DFT results

PBEsol predicts that rhombohedral B2CS in No. 160 (-1.2% biaxial strain parallel to (11-20)) has a volume of 8.7 Å³/atom.